Compound & Symmetry & System & Method & Remark & Result \\
\hline
non-crystalline In–Ga–Zn oxide with [In]:[Ga]:[Zn] = 3:2:1 & - & Ga atom (with a share of the trapped electrons; neighbours O at 1.83, 1.89 and 1.91 Å; nearest metal Ga at 2.44 Å; 1.66 Å from the defect) at an O vacancy (charge 0; the missing O was bonded to 2 In and 2 Ga; nearest metals Ga at 1.7 Å, Ga at 1.8 Å, In at 2.0 Å, In at 2.4 Å and In at 3.5 Å) & HSE06 on r2SCAN geometries & such values missed their lab check; a learned potential made the glass; includes a lasting rearrangement of the glass & ⁷¹Ga quadrupolar coupling constant C_Q 21.3 MHz; asymmetry η$_{Q}$ of the quadrupole coupling tensor 0.19 \\
orthorhombic Si$_{2}$CN$_{4}$ (silicon carbodiimide nitride) & No. 41 & Ba atom occupying a C lattice site ($\mathrm{Ba_{C}}$) & DD-RSH-CAM & this charge state isn't settled & minimum Ba–N interatomic distance in charge state +4 2.79 Å; barium displacement from the lattice site in the +4 charge state 2.11 Å; minimum Ba–N interatomic distance in charge state +3 2.71 Å; barium displacement from the lattice site in the +3 charge state 2.12 Å; minimum Ba–N interatomic distance in charge state +2 2.70 Å; barium displacement from the lattice site in the +2 charge state 2.30 Å \\
4H-SiC & P63mc & C on Si's site next to Sc on Si's site, in its lowest form at each charge & DD-r2SCAN & not checked against measurements & lowest of the three principal elastic dipole components, charge +1, Fermi level pinned to the VBM (positive = lattice dilation) -6.7 eV; intermediate principal value of the force dipole tensor (elastic dipole, positive for dilation of the crystal) in the +1 charge state, E$_{F}$ at the valence band top -0.4 eV; most positive principal value of the elastic dipole tensor for charge state +1, Fermi level pinned at the VBM (positive for an expansive defect) 6.5 eV \\
(001) facet of monoclinic-phase HfO$_{2}$, fluorinated to 7.6 bridging F per nm² & - & O atom (bonded to 2 H, and to Hf of the surface; donating an H bond to O) of intact adsorbed H2O, 0.95 nm⁻² coverage & PBEsol ΔSCF on r2SCAN+rVV10 geometries & its lab check passed, but had no case like this; one of several forms of this termination; the surface is metastable, as it has a lower form & O 1s binding energy (referenced to the vacuum level of the adsorbate-free surface, calibrated to one measured line) 539.93 eV; O 1s core-level shift with respect to the substrate line 3.41 eV \\
gaseous SbCl2(SH) & - & name: dichloro(sulfanyl)antimony & G0W0@ωB97X-D3(BJ)//ωB97X-D3(BJ) & - & ionisation energy of occupied level 1, counted from the highest, degenerate levels grouped 10.3 eV \\
MoO2Cl2 adsorbed on hydroxylated MgO(111), with 13.1 bridging OH per nm² & - & coverage 1.09 per nm², intact & rev-vdW-DF2//r2SCAN+rVV10 & not checked against measurements; a bond of the surface opens & E$_{slab}$+ads − E$_{slab}$ − E$_{ads}$,free -1.12 eV \\
GaN (wurtzite), Cr content 8.33% of cation sites & - & stress-free, one Ga$_{44}$Cr$_{4}$N$_{48}$ SQS, homogeneous ferroelectric reversal along the path through the layered-hexagonal nonpolar reference & r2SCAN meta-GGA & not checked against measurements & ferroelectric switching barrier 411.9 meV per formula unit; end-point energy difference of the switching path (final minus initial) at fixed dopant arrangement 0.0 meV per formula unit \\
alpha-alumina & - & complex formed by a Si atom occupying an Al lattice site and a La atom occupying an Al lattice site ($\mathrm{Si_{Al}}$–$\mathrm{La_{Al}}$), lowest-energy configuration for each charge state & r2SCAN meta-GGA & the pair may not be bound; one charge would lose its carrier to a band; not checked against measurements & trap level E$_{t}$ − E$_{v}$ (+2/+1) -0.04 eV; linear pressure coefficient of ε(+2/+1) − E$_{VBM}$ -3 meV/GPa; ∂(E$_{CBM}$ − ε(+2/+1))/∂P 53 meV/GPa \\
β-Si$_{3}$N$_{4}$(0001) (clean, reconstructed surface) & - & one impact of a neutral 35 eV Ar atom, θ$_{in}$ = 0°, aimed 0.1 Å from the topmost atom, here N, along a line 0.10 Å from N in the top level and 1.47 Å from Si 0.6 Å below the top level, surface at 0 K, at peak projectile force & r2SCAN+rVV10 on r2SCAN geometries & not checked against measurements; one trajectory, not a mean & P.E. w.r.t. the resting slab and a non-interacting projectile 10.08 eV \\
a C dangling bond (backed by three C) near the interface of SiO2 on diamond(111) & - & 0.7 Å into the diamond from interface 1, total charge 0, reaction: C• + HF → C-F + H & r2SCAN + harmonic transition-state theory & one path at one site in one model; only H's modes are counted; no tunnelling; not checked against measurements & k$_{H}$/k$_{D}$ for the forward reaction at 125 °C 7.5; k$_{H}$/k$_{D}$ for the forward reaction at 400 °C 3.2; KIE (k$_{H}$/k$_{D}$) of the reverse reaction at 125 °C 1.4; KIE (k$_{H}$/k$_{D}$) of the reverse reaction at 400 °C 1.4 \\
ordered Hf$_{0.5}$Zr$_{0.5}$O$_{2}$ & No. 7 & complex formed by a Ta atom occupying a Hf lattice site and a La atom occupying a Zr lattice site ($\mathrm{Ta_{Hf}}$–$\mathrm{La_{Zr}}$), polar orthorhombic phase, Hf and Zr in alternate (001) planes, charge +1, spin 1/2, about C1 symmetry, nucleus: O with 2 Zr at 2.03 to 2.18 Å and 1 Hf at 2.13 Å, 4.56 Å from the atom with the most spin & HSE06 hybrid DFT & a lower, rearranged state exists & smallest-magnitude principal value of the ¹⁷O hyperfine tensor 0.52 MHz; intermediate-magnitude principal value of the ¹⁷O hyperfine tensor 0.60 MHz; ¹⁷O principal hyperfine coupling constant (largest in magnitude) -8.59 MHz; core contribution to the ¹⁷O Fermi contact term 2.47 MHz \\
clean (100) surface of germanium with p(2×2) ordering of buckled dimers & - & surface Ge atom (bonded to 3 Ge, and to Sn of the adsorbate; 0.8 Å below the adsorbate-free surface's top heavy atom) beside the adsorbed product of the step Sn(NMe2)4 → Sn(NMe2)3* + NMe2*, 0.78 nm⁻² coverage & r2SCAN on r2SCAN+rVV10 geometries & the product may have lower forms & ground-state Bader charge of Ge -0.08 e; Ge Bader charge (core-hole state, incl. hole charge) -0.38 e \\
cubic CoSi (cobalt monosilicide) & No. 198 & interstitial He ($\mathrm{He_{i}}$), alternative low-energy configuration, He coordinated to 1 Co and 3 Si, 1.51 Å from the closest Co site of the defect-free lattice & r2SCAN meta-GGA & - & QTAIM atomic charge q(He) -0.22 e; helium atomic volume V from Bader partitioning 3.4 Å3 \\
[Au(C$_{10}$H$_{13}$N$_{2}$O$_{8}$)(OH)]3- in aqueous media & - & linear, singlet, ligand bound by 1 carboxyl O, protonated at amine N; ligand, in any protonation state: ethylenediaminetetraacetate & B3LYP-D4/C-PCM with 12 explicit outer waters & - & Au–O(ligand carboxyl) bond distance (mean) 2.057 Å; ⟨r(Au–O$_{OH}$)⟩ 2.014 Å; n$_{HB}$ donated to outer-shell waters 1; H-bond count with outer waters (solute as acceptor) 12 \\
organosilicate glass (SiCOH) with CH2 as a quarter of its bridges (modelled as Si32C16O48H32) & - & reaction Si-C + CH3OH → Si-OCH3 + H-C of one molecule with one Si-C bond, at one 1.84 Å bond picked for a low product, with the attacked Si bonded to 3 O and 1 C, and the leaving C to 2 H and 2 Si at angles of 106°, 111° and 117° to the bond & PBE0-D3(BJ) on r2SCAN+rVV10 geometries & barely checked against measurements; the glass is a bond-switching model; probably about 0.2 eV too low, to judge by coupled cluster on molecules & ΔE‡ (relative to the separated gas molecule and glass) 1.70 eV; energy barrier relative to the most stable pre-reaction complex at the bond 2.37 eV \\
AlN (hexagonal, P63mc) with 2.78% Pb occupancy on the Al site (1.3×10²¹ cm⁻³) & - & periodically repeated neutral dopants, lattice constants fixed at the undoped r2SCAN values, no SOC & TASK on r2SCAN geometries & not checked against measurements & magnetic moment per impurity atom 1 μ_B; on-site magnetic moment of lead 0.25 μ_B; mag. moment on the atoms bonded to Pb 0.61 μ_B \\